{"formula": "Pt₅Ni₇", "sg": "#12", "case": "(001) surface plane, 16.4 Å film", "xc": "MEAM (force field)", "surface energy σ [J/m²]": 1.93}
{"formula": "InAl4Sb5", "sg": "I-4m2", "case": "(100) surface, 8.8 Å film", "xc": "r2SCAN", "ionisation energy [eV]": 5.00}
{"formula": "WVS₂Se₂", "sg": "#156", "case": "neutral vanadium-on-W antisite (next to 3 S and 3 Se), 36-atom cell", "xc": "LDA", "density of electronic states g(E) within roughly 0.4 eV on either side of the Fermi level [states/eV per atom]": 0.465, "spin polarization around the Fermi energy [%]": -9.03, "net spin magnetization integrated over the cell [μB]": 4.053, "largest atomic spin magnetic moment [μB]": 0.733}
{"formula": "Ni₃InAl₂", "sg": "#123", "case": "(101) surface plane, 11.1 Å film", "xc": "r2SCAN", "density of electronic states g(E) within roughly 0.2 eV on either side of the Fermi level [states/eV per atom]": 0.488}
{"formula": "RbZnI₃", "sg": "#12", "xc": "HSEsol", "calculated min. direct gap [eV]": 4.091}
{"formula": "SnPtO₄", "sg": "#12", "case": "2D sheet, 3 layers", "xc": "r²SCAN+D3(BJ)", "remark": "doubtful", "CBM effective mass [m₀]": 1.55}
{"formula": "PtSSe", "sg": "#6", "case": "2D sheet, 2 layers", "xc": "HSE06+D3", "E_vac − E_CBM [eV]": 4.49}
{"formula": "FePd₈", "sg": "#139", "case": "(110) surface plane, 11.6 Å film", "xc": "SevenNet-l3i5 (machine-learned potential)", "surface energy σ [J/m²]": 1.29}